Calculated properties

[vdW-DF-C09] HfZrN2 in P-6m2, (11-20) surface, 7.9 Å film: density of states within about 0.2 eV of the Fermi level = 0.526 states/eV per atom